DFT results

formula  method  remark  r(F···Si) of the scissile bond in the transition structure [angstrom]  rigid-slab imaginary frequency at the first-order saddle point, given as a positive number [cm⁻¹]  net adsorbate charge at the transition state from Bader analysis [e]  ZPE correction to the forward barrier [eV]
the reaction SiHF3* → SiHF2* + F* on Si-terminated C54-TiSi2(111)  rev-vdW-DF2  a lower path, on which other bonds change too, may exist  1.73  113  -0.46  -0.04